Simulation summary

In the lab, Pd (fcc, Fm-3m) shows a mean surface energy of 2.1 J/m².
Q: What does PBEsol give for a (0001)-oriented hexagonal close-packed Pd surface (13.7 Å film)?
A: The specific surface energy is 1.57 J/m^2.

Q: What does PET-OMAD-S+D3(BJ) (machine-learned potential) give for In2Al3As5 in Imm2, #44?
A: The VRH shear modulus G is 29.99 GPa, the Young's modulus (Voigt–Reuss–Hill average) is 78.20 GPa, the Hill-averaged Poisson ratio is 0.304, the Vickers hardness predicted by an empirical model is 4.529 GPa, the polycrystalline longitudinal sound velocity is 4.747 km s⁻¹ and the polycrystalline shear wave velocity is 2.521 km s⁻¹.

Q: What does PBE give for the point defect Sb_{Ge} (site 2 of 2) in 4H-Ge in P63/mmc, #194 (1 in 32) (remark: doubtful)?
A: The substitution energy E_sub is 0.47 eV.

Q: What does PBE give for a (11-20)-oriented Sn4PbS3Te2 surface in R3m, #160 (4.3 Å film)?
A: The specific surface energy is 0.11 J/m^2.